* InGa2B2P5 [R3m], (11-20) surface, 7.3 Å film: LDA ionisation energy 5.3 eV
* HfTaB4 [P6/mmm], Sc substituting for Hf, 1 in 4: r2SCAN electronic density of states near the Fermi level (within about 0.4 eV) 0.198 states/eV per atom
* RhAs [Pnma]: HSE06 calculated band gap 0.0 eV; vs lab value: band gap 0 eV (B31, a metal, no gap)
* ScTiGe4 (scandium titanium germanide) [Amm2, orthorhombic], (010) surface plane, 5.6 Å thick film: r2SCAN ⟨d_NN⟩ 2.629 Å, distance between the top and bottom atomic planes of the slab 4.046 Å, minimum nearest-neighbour distance 2.501 Å